r²SCAN+D4 run on SF2 (space group P41212) finished: calculated minimum direct band gap = 2.34 eV
DFT (r2SCAN) run on orthorhombic CoB₄ (space group Pnnm) finished: volume = 7.2 Å³ per atom
DFT (r2SCAN) run on orthorhombic Be₂NbN₃ (space group Pbcn) finished: enthalpy of formation = -1.12 eV per atom
DFT-PBE run on rhombohedral Be₇B₂C₃ (space group R3m) finished: enthalpy of formation = -0.14 eV per atom
hybrid DFT (HSE06) run on Ca2BeSb2 (space group Ibam) finished: calculated electronic band gap = 0.52 eV
DFT (r2SCAN) run on tetragonal K₂Hf₂As₂O (space group I4/mmm) finished: largest atom-resolved magnetic moment = 0.13 Bohr magnetons, μ0M = 0.06 T, abs((N_↑ − N_↓)/(N_↑ + N_↓)) at EF = 0.0 %, energy advantage of parallel spin alignment over the best alternative arrangement = 0.0 meV per magnetic atom
r²SCAN linear response, Monte Carlo run on hexagonal Ba₂CrRuO₆ (space group P6₃mc), transition: Curie finished: linear-response Curie temperature TC = 623 K
the learned potential PET-MAD, at its own relaxed structure and not DFT's run on tetragonal BaAlSiSb (space group P4/nmm) finished: mean atomic volume of the MLFF-optimized structure = 27.77 Å³ per atom, MLIP formation energy (MLIP-relaxed structures) = -0.558 eV per atom, machine-learned force field energy above the hull of competing phases at MLFF-optimised geometries = 120 meV/atom